DFT results

[r2SCAN] ZrTi2Au [Ama2, No. 40]: mean Bader basin volume V_Bader of Zr = 17.0 Å³, mean Bader basin volume V_Bader of Ti = 13.3 Å³, mean Bader basin volume V_Bader of Au = 28.6 Å³
[r2SCAN] YPdCuSi2 [I-4m2, No. 119]: mean Bader basin volume V_Bader of Y = 15.0 Å³, mean Bader basin volume V_Bader of Pd = 19.4 Å³, mean Bader basin volume V_Bader of Cu = 13.8 Å³, mean Bader basin volume V_Bader of Si = 16.7 Å³
[r2SCAN+rVV10] K3Na2LiI6 [C2/m, No. 12]: mean Bader basin volume V_Bader of K = 22.2 Å³, mean Bader basin volume V_Bader of Na = 10.4 Å³, mean Bader basin volume V_Bader of Li = 4.7 Å³, mean Bader basin volume V_Bader of I = 57.6 Å³
[r2SCAN+rVV10] C14H10CuN2O8 [P-1, No. 2]: mean Bader basin volume V_Bader of N = 12.4 Å³, mean Bader basin volume V_Bader of H = 4.2 Å³, mean Bader basin volume V_Bader of Cu = 10.8 Å³, mean Bader basin volume V_Bader of C = 8.1 Å³, mean Bader basin volume V_Bader of O = 15.5 Å³
[r2SCAN+rVV10] C12H10FN3O [P21]: mean Bader basin volume V_Bader of C = 10.7 Å³, mean Bader basin volume V_Bader of H = 5.9 Å³, mean Bader basin volume V_Bader of O = 14.9 Å³, mean Bader basin volume V_Bader of N = 10.5 Å³, mean Bader basin volume V_Bader of F = 15.9 Å³
[r2SCAN+rVV10] SbOF3 [P4_2/mnm, No. 136]: mean Bader basin volume V_Bader of Sb = 8.6 Å³, mean Bader basin volume V_Bader of O = 13.9 Å³, mean Bader basin volume V_Bader of F = 14.2 Å³
[r2SCAN] RhBO3 [R-3c, No. 167]: mean Bader basin volume V_Bader of Rh = 11.5 Å³, mean Bader basin volume V_Bader of B = 1.5 Å³, mean Bader basin volume V_Bader of O = 10.7 Å³
[r2SCAN] CaInIrO6 [P-31c, No. 163]: mean Bader basin volume V_Bader of Ca = 12.3 Å³, mean Bader basin volume V_Bader of In = 12.0 Å³, mean Bader basin volume V_Bader of Ir = 10.1 Å³, mean Bader basin volume V_Bader of O = 14.3 Å³
[r2SCAN+rVV10] C24H28Ni2 [P-1, No. 2]: mean Bader basin volume V_Bader of Ni = 12.7 Å³, mean Bader basin volume V_Bader of C = 10.1 Å³, mean Bader basin volume V_Bader of H = 6.8 Å³
[r2SCAN] Mg4TiAu5 [Pmmm, No. 47]: mean Bader basin volume V_Bader of Mg = 5.7 Å³, mean Bader basin volume V_Bader of Ti = 10.8 Å³, mean Bader basin volume V_Bader of Au = 28.1 Å³
[r2SCAN] Au9InSn2 [P-1]: mean Bader basin volume V_Bader of Au = 20.0 Å³, mean Bader basin volume V_Bader of In = 16.1 Å³, mean Bader basin volume V_Bader of Sn = 20.1 Å³
[r2SCAN] MnNi3Al2 [P-3m1, No. 164]: mean Bader basin volume V_Bader of Mn = 10.7 Å³, mean Bader basin volume V_Bader of Ni = 16.1 Å³, mean Bader basin volume V_Bader of Al = 6.1 Å³
[r2SCAN] Y10PdAl3 [P6_3/mmc, No. 194]: mean Bader basin volume V_Bader of Y = 23.3 Å³, mean Bader basin volume V_Bader of Pd = 37.2 Å³, mean Bader basin volume V_Bader of Al = 38.2 Å³
[r2SCAN] Ni2ZrAl [Fm-3m]: mean Bader basin volume V_Bader of Ni = 16.9 Å³, mean Bader basin volume V_Bader of Zr = 12.8 Å³, mean Bader basin volume V_Bader of Al = 9.6 Å³
[r2SCAN+U] Cu2CoFe3(PO4)6 [P1, No. 1]: mean Bader basin volume V_Bader of Cu = 10.5 Å³, mean Bader basin volume V_Bader of Co = 7.5 Å³, mean Bader basin volume V_Bader of Fe = 7.3 Å³, mean Bader basin volume V_Bader of P = 2.8 Å³, mean Bader basin volume V_Bader of O = 15.0 Å³
[r2SCAN] KCeVO5 [C2/c, No. 15]: mean Bader basin volume V_Bader of K = 19.9 Å³, mean Bader basin volume V_Bader of Ce = 16.2 Å³, mean Bader basin volume V_Bader of V = 7.7 Å³, mean Bader basin volume V_Bader of O = 17.9 Å³
[r2SCAN] Y2IrPd3Ge4 [P4mm]: mean Bader basin volume V_Bader of Y = 15.9 Å³, mean Bader basin volume V_Bader of Ir = 23.6 Å³, mean Bader basin volume V_Bader of Pd = 20.1 Å³, mean Bader basin volume V_Bader of Ge = 16.6 Å³
[r2SCAN] IrTe2 (iridium ditelluride) [C2/m, No. 12]: mean Bader basin volume V_Bader of Ir = 20.7 Å³, mean Bader basin volume V_Bader of Te = 26.1 Å³
[r2SCAN] LaFe2B6 [Immm, No. 71]: mean Bader basin volume V_Bader of La = 17.2 Å³, mean Bader basin volume V_Bader of Fe = 9.3 Å³, mean Bader basin volume V_Bader of B = 8.2 Å³
[r2SCAN] Y2Cu6Ga [P-3m1, No. 164]: mean Bader basin volume V_Bader of Y = 15.1 Å³, mean Bader basin volume V_Bader of Cu = 15.5 Å³, mean Bader basin volume V_Bader of Ga = 18.6 Å³
[r2SCAN+U] Rb2Pu2Br7 [Cmmm, No. 65]: mean Bader basin volume V_Bader of Rb = 29.3 Å³, mean Bader basin volume V_Bader of Pu = 23.7 Å³, mean Bader basin volume V_Bader of Br = 40.7 Å³
[r2SCAN] Pt2Zn3Ge2 [P6_3/mmc, No. 194]: mean Bader basin volume V_Bader of Pt = 21.5 Å³, mean Bader basin volume V_Bader of Zn = 12.6 Å³, mean Bader basin volume V_Bader of Ge = 17.5 Å³
[r2SCAN] Sc2ZrCo2 [C2/c, No. 15]: mean Bader basin volume V_Bader of Sc = 12.2 Å³, mean Bader basin volume V_Bader of Zr = 19.0 Å³, mean Bader basin volume V_Bader of Co = 22.7 Å³
[r2SCAN+rVV10] Tl2RuCl6 [I4/mmm, No. 139]: mean Bader basin volume V_Bader of Tl = 28.7 Å³, mean Bader basin volume V_Bader of Ru = 12.3 Å³, mean Bader basin volume V_Bader of Cl = 26.0 Å³